Calculated properties

formula & space group & case & functional & remark & result \\
\hline
zinc blende SeZn & - & pair made of interstitial H and interstitial H, charge 0, atom: Se with 4 Zn at 2.44 to 2.49 Å, 2.9 Å from the defect & r2SCAN ΔSCF & such values missed their lab check, which had only other elements & core-level Se 3d binding-energy shift (relative to the perfect crystal) -0.07 eV; initial-state part of the Se 3d shift (relative to the perfect crystal) -0.06 eV; final-state (screening) part of the Se 3d shift (relative to the perfect crystal) -0.01 eV \\
2H-Se2W & P6_3/mmc & pair made of a P-on-Se substitution and a Re-on-W substitution, 2H polytype, at the measured lattice, charge 0, atom: Se with 1 Re at 2.51 Å, 2 W at 2.52 to 2.53 Å and 1 P at 3.22 Å, 2.5 Å from the defect & PBEsol ΔSCF on r2SCAN geometries & such values missed their lab check, which had only other elements & core-level Se 3d binding-energy shift (relative to the perfect crystal) 0.16 eV \\
HfO2 (amorphous) on WSe2 (monolayer) & - & Se atom (bonded to 3 W at 2.49 to 2.51 Å; 3.5 Å from the defect's centre; 1.4 Å into the monolayer WSe2 from the other interface) at a Se vacancy (charge -2; 1.6 Å into the monolayer WSe2 from the interface) in a stack & PBEsol ΔSCF on HSE06+D3(BJ) geometries & atoms' shifts narrowly missed their lab check; one small model of the interface & core-level Se 3d binding-energy shift (relative to the same atom without the defect) -0.84 eV; initial-state part of the Se 3d shift (relative to the same atom without the defect) -0.93 eV; final-state (screening) part of the Se 3d shift (relative to the same atom without the defect) 0.09 eV \\
zinc blende AsGa & F-43m & pair made of a C-on-As substitution and a Se-on-As substitution, charge 0, atom: Se with 4 Ga at 2.54 to 2.69 Å, part of the defect & PBEsol ΔSCF on r2SCAN geometries & such values missed their lab check, which had only other elements; one k-point can split like atoms by about 0.3 eV & core-level Se 3d binding-energy shift (relative to Se on As's site at charge +1) -0.32 eV \\